{"formula": "β-Si3N4(0001) with mixed NH2 (6.0 per nm²) and NH (6.0 per nm²) termination", "case": "reaction N-H* + SiH(NMe2)3 → N-Si(NMe2)3* + H2 (first ligand exchange), surface supercell of 1.50 nm²", "xc": "rev-vdW-DF2//r2SCAN+rVV10", "remark": "not checked against measurements; includes a rearrangement after desorption", "desorption energy of the gas-phase product [eV]": -0.56}
{"formula": "formation of the CrO2H⁺/H⁻ ion pair (cation rearranged) in electron collisions with free CrO2H2 molecules", "xc": "B2GP-PLYP-D3(BJ)//ωB97X-D3(BJ)", "remark": "not checked against measurements; the double hybrid and the other functionals disagree; spin-contaminated", "reaction threshold energy from thermochemistry at 0 K [eV]": 10.35}
{"formula": "methylated a-SiO2 representing SiOCH, with surface densities of 2.8 nm⁻² for Si-CH3 and 1.4 nm⁻² for OH", "case": "reaction O-H* + WF6 → O-WF5* + HF, supercell area of 1.45 nm²", "xc": "HSE06-D3(BJ)//r2SCAN+rVV10", "remark": "not checked against measurements; one patch of a glass that a learned potential made; the slab may have a lower form", "E(adsorbed products) − E(separated reactants) [eV]": -0.42, "ΔE, separated reactants → separated products [eV]": -0.37, "E_des of the gaseous product [eV]": 0.06}
{"formula": "surface obtained from bare a-InGaZnO4 by exchanging 0.9 O per nm² for 2 F apiece", "case": "cell area 1.16 nm²", "xc": "r2SCAN+rVV10", "remark": "from a provisional projection; one patch of a glass that a learned potential made", "mean ICOHP of the intact In–O back bonds before modification, for surface In bonded to 1 F of the added atoms [eV]": -4.47, "avg. ICOHP (In–O back bonds, intact), after modification, surface In bound to 1 added F [eV]": -4.50}